Q: What does GGA-PBE give for a CoNiGeSi(001) slab (P2_1) (13.8 Å film)?
A: The surface energy is 0.95 J/m2.

Task: estimate the PET-OMat-S (machine-learned potential) result for an AlN(110) slab (F-43m) (13.8 Å film).
Answer: surface energy 2.30 J/m2

Q: What does GGA-PBE give for a TiPtSi2(010) slab (Pmn2_1) (10.9 Å film)?
A: The computed energy band gap is 0.00 eV.

Task: estimate the PET-OMat-S (machine-learned potential) result for Fe3CoNi2 (Pmmm).
Answer: minimum optical phonon frequency ω_min at the Γ point (imaginary modes negative) 80.14 cm-1

Q: What does SevenNet-l3i5+D3(BJ) (machine-learned potential) give for a sheet of InBiPCl (R3m) (1 layer)?
A: The heat of formation is -0.28 eV per atom.

Q: What does GGA-PBE give for Te substituting for Se in a sheet of GeSe (1 in 18)?
A: The substitution energy is 0.38 eV.

Task: estimate the LAK result for silver subfluoride (Ag2F).
Answer: density of states within about 0.4 eV of the Fermi energy 0.109 states/eV per atom

Q: What does Stillinger-Weber (force field) give for Cd4Zn2SSe5 (P1)?
A: The average volume per atom is 25.5 Å^3/atom.

Q: What does r2SCAN meta-GGA give for the (100) surface of Ti3Pt2NiGe3 (I-4m2) (4.1 Å film)?
A: The work function is 4.48 eV.

Q: What does DFT-LDA give for a freestanding sheet of CdCl2 (R-3m) (2 layers) (remark: doubtful)?
A: The hole conductivity effective mass (directional harmonic mean) is 1.050 m0.

Task: estimate the GGA-PBE result for neutral zinc on the magnesium site (Zn(Mg)) in MgZnO2 (P3m1) (36-atom cell, from the pure elements) (remark: doubtful: it includes the strain energy of another functional's geometry).
Answer: formation energy E_f 2.24 eV

Task: estimate the GGA-PBEsol result for Si3GeN4O2 (P1) (remark: doubtful: it includes the strain energy of another functional's geometry).
Answer: energy of mixing ΔE_mix (reference states: Si2N2O and Ge2N2O, both in space group Cmc21) 2.434 meV/atom